Simulation summary

formula  space group  case  theory  remark  result
MnFe3Co2Ni4  Pmm2  -  HSE06 hybrid DFT  doubtful: it relaxed to a cell whose proportions differ from the given one's by over 8%  magnetic moment per atom 2.07 Bohr magnetons per atom
PH4Br  P4/nmm  two-dimensional crystal, 2 layers  r2SCAN+D3(BJ)  -  E_vac − E_VBM 7.36 eV
Cu12Ga3Ge  Fmm2  -  r2SCAN meta-GGA  -  mean separation ⟨d⟩ between gallium and its 12 closest neighbors 2.584 angstrom
Y2CoIn  Cmcm  -  vdW-DF2  doubtful: it includes the strain energy of another functional's geometry  formation enthalpy -0.28 eV/atom